Simulation summary

We ran r2SCAN+U on Y11BeW12O48 (P1) and found that its shear modulus is 62 GPa and its Young's modulus is 159 GPa.